Simulation summary

DFT (r2SCAN) gives an fcc Cu bicrystal with Σ9 (221)[1$\bar{1}$0] symmetric tilt grain boundaries (40-site bicrystal, 2.5 Å wide at its narrowest, GBs every 12 Å, 450 eV basis cutoff, strained along the GB normal at 0 K with lateral lattice constants fixed, ε = 0 at the pristine bicrystal length, positive = tensile) (remark: a rearranged structure's, as it has already given way in part) a normal stress at 12% strain of 12.1 GPa, a normal stress at 15% strain of 13.4 GPa, a normal stress at 15.75% strain of 13.9 GPa and a normal stress at 16.5% strain of 12.9 GPa.

DFT-PBEsol predicts that Tl substituting for Au at the Σ9 (221)[1-10] symmetric tilt grain boundary in fcc Au (one Tl atom per 0.51 nm² of boundary, pulled along its normal at 0 K with the lateral lattice held, 76-site bicrystal 5.8 Å across at its narrowest with boundaries 13 Å apart, strain counted from the clean bicrystal's length, tension positive) (remark: not fully relaxed) has a normal stress at 12% strain of 7.6 GPa, a normal stress at 15% strain of 6.9 GPa and a normal stress at 18% strain of 6.8 GPa.